Computed values

formula  case  theory  remark  result
Cl on O's site in amorphous In-Ga-Zn oxide (In:Ga:Zn = 3:1:1)  at an O site originally bonded to In at 2.06 Å, In at 2.06 Å, In at 2.17 Å, Fermi level at the conduction band minimum, against ½Cl2 and ½O2  HISS  a learned potential made the glass; not checked against measurements; one site in one model  defect formation energy, q = +1 1.06 eV
monoclinic ZrO₂  H in an interstitial position next to H in an interstitial position (Hᵢ–Hᵢ), charge +1, spin 1/2, about C1 symmetry, nucleus: Zr with 7 O at 2.04 to 2.32 Å, 4.0 Å from the atom with the most spin  HSE06  hardly checked against measurements for such a metal; this charge is never the stable one; the orbital term is left out, and may be large; the isotropic part lacks core polarization  anisotropic component (A∥ − A_iso)/2 of the ⁹¹Zr hyperfine tensor 0.81 MHz
amorphous Si3N4 with 4.3 NH2 and 4.3 NH per nm²  HCOOH adsorbed, 1.16 nm² cell  transition-state theory on HSE06-D3(BJ)//r2SCAN+rVV10  not checked against measurements; one patch of a glass that a learned potential made; the slab has a lower form  Arrhenius parameter Ea of molecular desorption at 250 °C 0.97 eV; lg(k_des/s⁻¹), molecular desorption, T = 150 °C 5.9; lg(k_des/s⁻¹), molecular desorption, T = 250 °C 8.1; lg(k_des/s⁻¹), molecular desorption, T = 350 °C 9.6; lg(k_des/s⁻¹), molecular desorption, T = 450 °C 10.7
bare (1̄11)-oriented monoclinic HfO₂ surface  ordered monolayer of the thiol C2H6S (R-SH → RS* + H*, R = ethyl, H* on a surface anion)  BEEF-vdW on rev-vdW-DF2 geometries  not checked against measurements; a small difference, which magnifies errors; at one density or more, protons moved, so the layer isn't quite the equation's product  reaction energy ΔEr per molecule inserted into the monolayer (from 2.29 to 4.58 molecules/nm², negative if downhill) -0.6 eV
amorphous MoO₃ with 4.1 OH/nm² (model of the native oxide on Mo)  reaction Hf(NMe2)4 → Hf(NMe2)3* + NMe2* (Hf(NMe2)4 = tetrakis(dimethylamido)hafnium), cell footprint 1.46 nm², gas pressure set to 10 Pa  transition-state theory on HSE06-D3(BJ)//r2SCAN+rVV10  r2SCAN+rVV10 missed its lab check on sticking probabilities; an electron probably moves on adsorption; from a constrained structure, not a true saddle; one patch of a glass that a learned potential made; with estimated vibrations  log10(k/s⁻¹) from the adsorbed state at 250 °C -0.4
GaN (P63mc) with Ge on 6.25% of the Ga sites (2.7×10²¹ cm⁻³)  periodic array of neutral dopants, at the undoped r2SCAN lattice, no spin-orbit coupling  r2SCAN  not checked against measurements  zone-folding-corrected Fermi velocity ratio vF(doped)/vF(undoped band) 1; Bloch character of the unfolded band at the Fermi energy 90 %; relative Ge weight in the band's Fermi-surface states 8.5 %; band weight on replaced host atom (undoped, at FS) 2.2 %
aqueous [Cr(C₂H₇NO)(H₂O)₅]³⁺ ion  octahedral, quartet, ligand bound by 1 alcohol O, protonated at amine N; ligand, in any protonation state: ethanolamine  ωB97M-V/SMD//B3LYP-D4 with no outer waters  -  IAO partial charge of Cr 1.56 e; intrinsic atomic orbital charge on the ethanolamine ligand 0.48 e; IAO group charge averaged over the water ligands 0.19 e; most positive H atomic charge (IAO) 0.449 e; net spin population (α − β) on Cr 2.89
Mn at the coincidence boundary between Ru (0001) and WC-prototype TaN (0001) terminated by Ta  1 solute per 1.01 nm², 16:13 surface unit cell match, twist angle 13.9°, TaN strain 2.2% and 2.2%  RPBE  not checked against measurements; an idealized interface, with no sites tried inside the TaN  solute binding energy at the most stable site relative to a substitutional site in bulk Ru, negative if bound -0.07 eV